Simulation summary

formula	symmetry	system	functional	remark	N↑ − N↓ in the atom's Voronoi cell [electrons]
Si₂N₂O	Cmc2₁	Va_O-Va_O associate, charge +1, spin 1/2, about Cs symmetry, nucleus: Si with 3 N at 1.69 to 1.70 Å, with the most spin, mean of 2 alike	DD-PBE0 on HSE06 geometries	this charge is never the stable one	0.304